Calculations on a 6-atom Mg cluster on bare InP(110) (lowest form found, unreacted with the surface) with HSE06+D3(BJ)//r2SCAN+rVV10 (remark: the same calculation in r2SCAN+rVV10 missed its lab check; a larger cell may hold a lower, longer shape; rests on an intact structure that is metastable against reacting with the surface; the flat form isn't level) yield an energy cost of dividing into two surface-bound clusters with 4 and 2 atoms of 1.36 eV.

Calculations on a 6-atom Sn nanocluster on the Si(100)-(2×1) surface whose dimer atoms are each terminated by one H (minimum-energy configuration found, non-reacted with the surface) with rev-vdW-DF2 (remark: the same calculation in r2SCAN+rVV10 missed its lab check; includes a change of depth between the clusters; rests on an intact structure that is metastable against reacting with the surface) yield an energy cost of dividing into two surface-bound clusters with 4 and 2 atoms of 2.83 eV.

With DFT-PBEsol, we obtain for a cluster of 6 Al atoms on the clean rutile TiO₂(110) surface (minimum-energy configuration found, non-reacted with the surface) (remark: the same calculation in r2SCAN+rVV10 missed its lab check; a much lower form counts as reacted only by a slightly stretched bond; includes a change of depth between the clusters; rests on an intact structure that is metastable against reacting with the surface; the program warned about an electronic state; depends on the slab's thickness) an energy cost of dividing into two surface-bound clusters with 4 and 2 atoms of -5.48 eV and an energy cost of dividing into two surface-bound clusters with 3 and 3 atoms of -5.41 eV.

Calculations on a 6-atom molybdenum nucleus on the clean α-MoO₃(010) surface (minimum-energy configuration found, non-reacted with the surface) with rev-vdW-DF2 (remark: the same calculation in r2SCAN+rVV10 missed its lab check; an atom lies within the surface; includes a change of depth between the clusters; a larger cell may hold a lower, longer shape) yield an energy cost of dividing into two surface-bound clusters with 4 and 2 atoms of -1.28 eV.